{"formula": "amorphous mixed oxide of indium, gallium and zinc in the atomic proportions 3:1:1", "case": "In atom (bonded to 6 O; 3.44 Å from the defect) at interstitial H (charge -1; as H on metal; nearest metals In at 1.8 Å, Ga at 1.8 Å, In at 3.1 Å, Ga at 3.1 Å and In at 3.4 Å)", "xc": "DFT (r2SCAN)", "remark": "not checked against measurements; a learned potential made the glass; usually not the lowest form at this charge; without the cell's charged background, about 0.2 eV higher per unit of positive charge; with the core hole its sign may differ", "initial-state In 1s binding-energy shift (relative to its element's mean in the defect-free film) [eV]": -0.29, "initial-state In 1s binding-energy shift (relative to the same atom without the defect) [eV]": -0.03}